## bilayer of GaSe-type Ga2SSe (S-Ga-Ga-Se from the bottom) on GaSe-type Ga2SSe (Se-Ga-Ga-S from the bottom) in AbbA AbbA stacking, site order: bottom to top, uppercase = anion
r²SCAN+rVV10 results
remark: not checked against measurements
E − E(AbbA BccB): 70.01 meV per unit cell
van der Waals gap (distance between facing atomic planes): 3.839 Å

## parallel bilayer of GaSe-type InS with its upper layer shifted 5/12 of the cell's long diagonal from AbbA AbbA stacking, sites lettered from the bottom, anions in capitals, AbbA BccB is at 1/3
r²SCAN+rVV10 results
remark: not checked against measurements
E − E(AbbA BccB): 10.98 meV per unit cell
van der Waals gap (distance between facing atomic planes): 3.087 Å
electrostatic potential offset between vacuum plateaus (top minus bottom): 11.8 mV

## bilayer of GaSe-type GaInSe2 (Se-Ga-In-Se from the bottom) with its upper layer shifted 5/12 of the cell's long diagonal from AbbA AbbA stacking, sites lettered from the bottom, anions in capitals, AbbA BccB is at 1/3
r²SCAN+rVV10 results
remark: not checked against measurements
E − E(AbbA BccB): 9.53 meV per unit cell
van der Waals gap (distance between facing atomic planes): 3.274 Å
electrostatic potential offset between vacuum plateaus (top minus bottom): -494.9 mV

## parallel bilayer of GaSe in AbbA AbbA stacking, biaxial strain of -4%, stacking sequence read from the bottom up, capital letters denote anions
DFT-LDA results
remark: not checked against measurements
E − E(AbbA BccB): 45.81 meV per unit cell
van der Waals gap (distance between facing atomic planes): 3.811 Å